A neutral Te vacancy (site 4 of 5) in InSb3SeTe5 (R3m) (40-atom cell) was studied in r2SCAN+D3(BJ), where its mean outward relaxation of the nearest neighbours around the defect equals -0.110 Å and its greatest distance moved by any host atom equals 0.149 Å.